| formula | system | theory | remark | result |
|---|---|---|---|---|
| amorphous Ga-Zn-O with Ga:Zn = 1:5 | O atom (bonded to 4 Zn at 1.95 to 2.04 Å), quenched sample no. 1, free of defects | LAK on r²SCAN geometries | such values missed their lab check; a learned potential made the glass | ¹⁷O quadrupolar coupling constant C_Q 1.80 MHz |
| otherwise H-covered Si(001)-2×1, with one Sn atom in the nearest like top site that isn't bonded to the site | reaction SiH2Cl2(g) → SiH2Cl* + Cl* (dissociative adsorption) at the two atoms of one dimer (bare Si and bare Si), 2.36 nm² cell | r²SCAN+rVV10 | - | d(Si–Si) at the TS (bond formed) 3.01 Å; d(Cl–Si) at the TS (bond formed) 2.39 Å; TS bond length of the Si–Cl bond that is cleaved 2.17 Å; νi(TS), lower bound 58 1/cm |
| wurtzite GaN doped with 33.3% Sc on the cation sites | (0001) film, equibiaxial strain 0%, one SQS realization (Ga32Sc16N48), single polarization domain | LDA | not checked against measurements | e33 1.83 C m⁻²; e31 -0.58 C m⁻²; e15 -0.28 C m⁻²; e31,f -1.62 C m⁻² |
| an isolated pair of neutral Ca and Zr atoms | lowest electronic state found, relative to the separate atoms | scalar-relativistic Hartree-Fock | not checked against measurements | pair potential V(r) at r = 0.6 Å 837.1 eV; pair potential V(r) at r = 0.7 Å 518.4 eV; pair potential V(r) at r = 0.8 Å 327.9 eV; pair potential V(r) at r = 0.9 Å 209.4 eV; pair potential V(r) at r = 1 Å 137.7 eV; pair potential V(r) at r = 1.1 Å 92.86 eV |